Q: What does harmonic transition-state theory on rev-vdW-DF2 give for the reaction Ir(MeCp)(chd)* → Ir(chd)* + (MeCp)* on Ir(211) precovered with 1.6 (MeCp) per nm² (1.82 nm² cell, chd: 1,3-cyclohexadiene) (remark: this method missed its lab check on clean surfaces' barriers; may be too fast, as any rise to the separated fragments isn't counted)?
A: The log10 of the reaction probability per collision from the gas (300 °C, if the layer doesn't block it) is 0.0.

Q: What does harmonic transition-state theory on r2SCAN+rVV10//rev-vdW-DF2 give for the reaction Ru(C6H6)(chd)* → Ru(cyclo[CH2CHCHCHCHCH])(C6H6)* + H* on Al-terminated RuAl(100) precovered with 22.3 Ru per nm² (1.61 nm² cell, chd: 1,3-cyclohexadiene) (remark: the same calculation in rev-vdW-DF2 missed its lab check on clean surfaces' barriers; the barrier may be far too high, as the path may not begin at the reactant's lowest pose; the saddle has no imaginary mode on a rigid slab; the program warned about an electronic state; the search may have missed a lower arrangement of the layer; DFT didn't follow the whole path; may be too fast, as any rise to the separated fragments isn't counted)?
A: The log10 of the reaction probability per collision from the gas (300 °C) is 0.0.

Task: estimate the harmonic transition-state theory on RPBE//rev-vdW-DF2 result for the reaction Sc(Me-amd)3* → Sc(Me-amd)2* + Me-amd* on Al/Sc-terminated Al3Sc(111) precovered with 6.9 CH3 per nm² (2.03 nm² cell, Me-amd: N,N'-dimethylacetamidinate) (remark: the layer rearranges into a higher form than its reference, and a lower one may exist; no saddle, and the path may rise further; may be too fast, as any rise to the separated fragments isn't counted).
Answer: log10 of the reaction probability per collision from the gas (300 °C, if the layer doesn't block it) -50.2

Q: What does harmonic transition-state theory on RPBE//rev-vdW-DF2 give for the reaction AlI3* → AlI2* + I* on Al/Rh-terminated RhAl(110) precovered with 3.0 PF3 per nm² (1.01 nm² cell) (remark: the layer rearranges into a higher form than its reference, and a lower one may exist; no saddle, as the path falls straight to the products; may be too fast, as any rise to the separated fragments isn't counted)?
A: The log10 of the reaction probability per collision from the gas (300 °C, if the layer doesn't block it) is -2.6.

Q: What does harmonic transition-state theory on r2SCAN+rVV10//rev-vdW-DF2 give for the reaction CH3CH2I* → C2H5* + I* on Ru(0001) precovered with 4.9 C2H5 per nm² (1.02 nm² cell) (remark: the same calculation in rev-vdW-DF2 missed its lab check on clean surfaces' barriers; the layer has a lower arrangement that the search missed; the program warned about an electronic state; the search may have missed a lower arrangement of the layer; any barrier to entering the layer is left out)?
A: The log10 of the reaction probability per collision from the gas (300 °C, if the layer doesn't block it) is 0.0.

Q: What does harmonic transition-state theory on optB88-vdW//rev-vdW-DF2 give for the reaction AlH(CH3)2* → Al(CH3)2* + H* on Al/Ir-terminated IrAl(110) precovered with 7.8 Cl per nm² (1.02 nm² cell) (remark: the same calculation in rev-vdW-DF2 missed its lab check on clean surfaces' barriers; the saddle has no imaginary mode on a rigid slab; the layer rearranges into a higher form than its reference, and a lower one may exist; any barrier to entering the layer is left out; the saddle is mainly another motion than the bond's breaking)?
A: The log10 of the reaction probability per collision from the gas (300 °C, if the layer doesn't block it) is 0.0.

Q: What does harmonic transition-state theory on rev-vdW-DF2 give for the reaction Ni(CH2CHCH2)(Cp)* → Ni(CH2CCH2)(Cp)* + H* on Ni-terminated δ-Ni2Si(100) (axes b < a < c) precovered with 5.7 CH3 per nm² (A = 1.05 nm²) (remark: this method missed its lab check on clean surfaces' barriers; the layer rearranges into a higher form than its reference, and a lower one may exist; any barrier to entering the layer is left out; may be too fast, as any rise to the separated fragments isn't counted)?
A: The log10 of the reaction probability per collision from the gas (300 °C, if the layer doesn't block it) is -5.6.

Q: What does harmonic transition-state theory on rev-vdW-DF2 give for Cu(dmap)2* → Cu(CH$_3$N(CH$_3$)CH$_2$CH(CH$_2$)O)(dmap)* + H*, θ-CuAl$_2$(001) (Al-terminated), 2.7 C$_2$H$_5$ nm⁻² precoverage (1.83 nm² cell, dmap: 1-dimethylamino-2-propoxide) (remark: this method missed its lab check on clean surfaces' barriers; the surface itself rearranges; may be too fast, as any rise to the separated fragments isn't counted)?
A: The log10 of the reaction probability per collision from the gas (300 °C, if the layer doesn't block it) is 0.0.

Task: estimate the harmonic transition-state theory on r2SCAN+rVV10//rev-vdW-DF2 result for NH$_3$* → NH$_2$* + H* on Mo(321) precovered with 7.2 Cl/nm² (A = 1.11 nm²) (remark: the same calculation in rev-vdW-DF2 missed its lab check on clean surfaces' barriers; any barrier to entering the layer is left out).
Answer: log10 of the reaction probability per collision from the gas (300 °C, if the layer doesn't block it) -0.5

Task: estimate the harmonic transition-state theory on rev-vdW-DF2 result for the reaction CoCp2* → Co(Cp)* + (Cp)* on Co/Si-terminated CoSi(100) precovered with 10.2 H per nm² (A = 1.56 nm²) (remark: this method missed its lab check on clean surfaces' barriers; a lower path may have been missed; DFT didn't follow the whole path; may be too fast, as any rise to the separated fragments isn't counted).
Answer: log10 of the reaction probability per collision from the gas (300 °C, if the layer doesn't block it) -8.1

Q: What does harmonic transition-state theory on rev-vdW-DF2 give for the surface reaction CH$_3$CHCH$_2$* → CH$_2$CHCH$_2$* + H* over PtSi(011), Si-terminated, axes b < a < c, with a preadsorbed Pt density of 12.7 per nm² (A = 1.58 nm²) (remark: this method missed its lab check on clean surfaces' barriers; the layer has a lower arrangement that the search missed; the surface itself rearranges; counts from the reactant's rearranged layer; the layer is metastable)?
A: The log10 of the reaction probability per collision from the gas (300 °C) is 0.0.

Task: estimate the harmonic transition-state theory on RPBE//rev-vdW-DF2 result for the reaction Co(acac)3* → Co(CH3C(O)CHC(CH2)O)(acac)2* + H* on Si-terminated CoSi2(111) precovered with 4.0 CH3 per nm² (1.49 nm² cell, acac: acetylacetonate) (remark: may be too fast, as any rise to the separated fragments isn't counted).
Answer: log10 of the reaction probability per collision from the gas (300 °C, if the layer doesn't block it) -28.3